First-principles data

- Sr2NiI6 [C2/m]: DFT (LDA) (remark: doubtful: it includes the strain energy of another functional's geometry) formation energy per atom -1.42 eV/atom
- orthorhombic Mo$_2$PtB$_2$ [Immm], in the Mo$_2$CoB$_2$ lattice: DFT (r2SCAN) density of states within about 0.2 eV of the Fermi energy 0.355 states/eV per atom, unscreened plasma energy averaged over polarisation directions 4.863 eV, directionally averaged resistivity–mean free path product 10.87 10⁻¹⁶ Ω m²
- K2MgC2O6 [R-3m]: DFT-PBEsol calculated minimum vertical band gap 4.015 eV
- trigonal In$_6$PAs$_3$Sb$_2$ [P3m1]: DFT-PBEsol (remark: doubtful; metallic, and in good metals electrons carry most of the heat; the lattice part leaves out scattering by electrons, so may be too high) lattice thermal conductivity κ$_L$ along c at room temperature 6.672 W/m·K
- trigonal KCdYF$_6$ [P312]: DFT-PBEsol VRH shear modulus G 11.24 GPa, aggregate Young's modulus Y (VRH) 29.44 GPa, C$_{11}$ 61.85 GPa, C$_{12}$ 36.22 GPa, C$_{13}$ 17.25 GPa
- tetragonal GeBr$_4$ (tetrabromogermane) [I$\bar{4}$2m]: rev-vdW-DF2 (remark: without LO-TO splitting) maximum zone-center phonon frequency (no LO-TO splitting) 300 1/cm
- monoclinic Al$_2$S$_2$Se [Cc]: PBEsol+D3(BJ) average volume per atom 21.4 Å³ per atom
- Mg3CdTe4 [P-43m]: DFT-PBEsol mean high-frequency relative permittivity 6.247, directionally averaged long-wavelength refractive index 2.499, linear birefringence (e-ray index minus o-ray index) 0.000
- triclinic ordered Zn$_{0.25}$Cd$_{0.75}$Sb$_2$ [P1]: DFT-PBEsol formation energy per atom 0.04 eV/atom
- Sc2NbZn [P4/mmm]: hybrid DFT (HSE06) Debye temperature derived from elastic moduli 404.6 K
- triclinic Cu$_2$HgBrCl$_2$I [P1], ε$_{biax}$ = -0.8% in the (001) plane: DFT-PBEsol lowest ω$_{opt}$(Γ) (< 0 if imaginary) 28.98 1/cm
- orthorhombic CoB (cobalt monoboride) [Cmcm]: DFT (r2SCAN) (remark: without LO-TO splitting) maximum zone-center phonon frequency (no LO-TO splitting) 717 1/cm